InAlAsSb (space group R3m), (11-20) surface, 6.5 Å film; SevenNet-0 (machine-learned potential); γ$_{surf}$ 0.34 J m-2
Li2AgIn (space group F-43m), (110) surface, 9.2 Å film; r²SCAN (remark: doubtful: it includes the strain energy of another functional's geometry); γ$_{surf}$ 0.81 J m-2
rhombohedral ordered Sn$_{0.5}$Ge$_{0.5}$Sb (11$\bar{2}$0) (space group R3m, no. 160), 9.7 Å thick; GGA-PBE; γ$_{surf}$ 0.30 J m-2
rhombohedral AlGaO$_3$ (0001) (space group R$\bar{3}$, no. 148), 17.7 Å thick; BLYP (remark: doubtful: it includes the strain energy of another functional's geometry); γ$_{surf}$ 0.90 J m-2
rhombohedral ordered Mg$_{0.5}$Zn$_{0.5}$Te (11$\bar{2}$0) (space group R3m, no. 160), 6.6 Å thick; CHGNet 0.3.0+D3(BJ) (machine-learned potential); γ$_{surf}$ 0.34 J m-2
B20 PtAl (space group P213), (001) surface, 9.8 Å film; GGA-PBEsol (remark: doubtful: it includes the strain energy of another functional's geometry); γ$_{surf}$ 1.81 J m-2
tetragonal ordered Ta$_{0.2}$Nb$_{0.8}$N (001) (space group I4/m, no. 87), 6.5 Å thick; GGA-PBEsol; γ$_{surf}$ 1.71 J m-2
monoclinic NiCoGeSi (001) (space group P2$_1$, no. 4), 4.6 Å thick; GGA-PBEsol (remark: doubtful: it includes the strain energy of another functional's geometry); γ$_{surf}$ 1.44 J m-2
orthorhombic MgSrO$_2$ (001) (space group Pnma, no. 62), 5.4 Å thick; SevenNet-l3i5 (machine-learned potential); γ$_{surf}$ 0.99 J m-2
cubic HgPdMgLi (110) (space group F$\bar{4}$3m, no. 216), 4.6 Å thick; PET-OMat-S (machine-learned potential); γ$_{surf}$ 0.72 J m-2
Ni4As3Bi (space group Imm2), (100) surface, 9.2 Å film; DFT-LDA (remark: doubtful: it includes the strain energy of another functional's geometry); γ$_{surf}$ 1.12 J m-2
stishovite (SiO$_2$) (space group P4$_2$/mnm, no. 136), (110) surface plane, 8.8 Å thick; BKS (force field); γ$_{surf}$ 2.99 J m-2; vs expt.: SiO2 (phase not stated): mean surface energy = 0.307 J/m² (silica)